Simulation summary

Crystal	Symmetry	Case	Functional	Remark	Result	lab value
Mg3NiO4	Cmmm	-	DFT-LDA	-	magnetic moment 0.25 μB per atom	-
RuB2	Pmmn	Al_B, on 1 of 16 sublattice sites	GGA-PBEsol	-	substitution energy 2.04 eV	-
Co5Ni3	Cmmm	-	EAM (force field)	-	volume 11.1 Å³ per atom	-
Zr8N3O2	C2/m	(110) surface, 16.5 Å film	GGA-PBEsol	-	density of states within about 0.2 eV of the Fermi level 0.645 states/eV per atom	-
MgAu14Al	P4/mmm	Cu substituting for Au (site 4 of 5), 1 in 28	GGA-PBEsol	-	density of states within about 0.4 eV of the Fermi level 0.317 states/eV per atom	-
Sr2B2S5	P1	neutral B-on-S antisite (site 3 of 5), 36-atom cell	vdW-DF2	-	net spin moment of the cell 1 μB; largest spin moment on one atom 0.180 μB	-
B1 NpTe	-	(110)-oriented surface, 10.8 Å thick layer	GGA-PBEsol	-	largest spin moment on one atom 4.040 μB	-
Al3Ca2	Fdd2	(100)-oriented surface, 10.1 Å thick layer	HSE	-	theoretical band gap 0.00 eV	-
In3GaN4	R-3m	(11-20) surface, 8.0 Å film	GGA-PBEsol	-	work function 4.54 eV	-
Ir3Si	I4/mcm	-	GGA-PBEsol	-	formation energy -0.40 eV per atom	formation enthalpy -36.7 kcal/mol, or -0.398 eV/atom (298 K)
CuYOSe	P4/nmm	(100)-oriented surface, 9.6 Å thick layer	DFT-LDA	-	electron affinity 3.20 eV	-
TiMo4TaNb6	Immm	-	GGA-PBEsol	-	volume 16.6 Å³ per atom	-
Na2RbSbO4	I-42m	(100)-oriented surface, 5.9 Å thick layer	r²SCAN	-	surface energy 0.50 J/m²	-
AgS2	Pa-3	(001)-oriented surface, 6.1 Å thick layer	DFT-LDA	doubtful: it includes the strain energy of another functional's geometry	surface energy 0.48 J/m²	-
HfNbMn2	Fm-3m	(110) surface, 6.5 Å film	r²SCAN	-	theoretical band gap 0.00 eV	-
Ru4Cr9	R-3m	Co_Ru (16-fold site), on 1 of 16 sublattice sites	GGA-PBEsol	-	density of states within about 0.4 eV of the Fermi level 1.085 states/eV per atom	-
AuPd6Pt	P4/mmm	Ir_Pt, on 1 of 4 sublattice sites	TM	doubtful: it includes the strain energy of another functional's geometry	substitution energy 0.53 eV	-
GaCoMn	I4mm	(110)-oriented surface, 4.2 Å thick layer	HSEsol	doubtful	work function 4.76 eV	-
Li3CeBiAs	C2/m	-	GGA-PBEsol	-	largest spin moment on one atom 0.869 μB; energy of mixing from Li3CeAs2 and Li3CeBi2 in the P-3m1 structure 18.75 meV/atom	-
MgTl2SiTe3Se	Cm	-	HSEsol	-	hole mass (harmonic mean over directions) 0.477 m_e	-
Ir2CaB2	Fddd	(010)-oriented surface, 6.9 Å thick layer	rMS-RPBEl	doubtful: it includes the strain energy of another functional's geometry	surface energy 1.93 J/m²	-
GaIn5Y6	C2/m	neutral Y_In (site 2 of 3), 36-atom host supercell, chemical potentials taken from the elemental phases	HSE	doubtful: it includes the strain energy of another functional's geometry	formation energy 0.92 eV	-
RuCoYGe2	I-4m2	(100)-oriented surface, 4.0 Å thick layer	rev-vdW-DF2	-	theoretical band gap 0.00 eV	-
Sc2BiSbTe6	-	Br substituting for Te (site 1 of 6) in a sheet, 1 in 12	LAK	doubtful	net spin moment of the cell 0.333 μB; largest spin moment on one atom 0.078 μB	-
RuSe2	C2/m	-	r2SCAN+D3(BJ)	-	lattice constant a 11.51 Å; lattice constant b 7.147 Å; lattice constant c 8.007 Å; density 7.251 g/cm³; mean distance to the nearest neighbour 2.437 Å; β of the conventional cell 133.9 °	RuSe2 (pyrite, Pa-3): density 8.25 g/cm³
Zr2TiN	P63/mmc	(11-20) surface, 7.9 Å film	r²SCAN	-	work function 3.07 eV	-
α-Mg2C3	-	Zn_C (2-fold site), on 1 of 24 sublattice sites	GGA-PBEsol	-	substitution energy 4.53 eV	-
Ga2Cu3Y	P63/mmc	Si_Ga, on 1 of 12 sublattice sites	SG4	doubtful: it includes the strain energy of another functional's geometry	substitution energy -0.44 eV	-
TaZr4C4	I4/m	(100)-oriented surface, 3.6 Å thick layer	GGA-PBEsol	-	work function 3.35 eV	-
SnSi5C6	P-4m2	neutral Va_C (site 2 of 3), 48-atom host supercell, chemical potentials taken from the elemental phases	GGA-PBEsol	-	formation energy 3.90 eV	-
Bi2In8Au	-	(100)-oriented slab, around 8 Å in thickness, indices relative to the ordered structure's axes, outermost In exchanged for Sn	HSE	-	work function 4.13 eV	-
Ga2Ag3Sr	C2/m	-	r2SCAN+D4	-	theoretical band gap 0.00 eV	-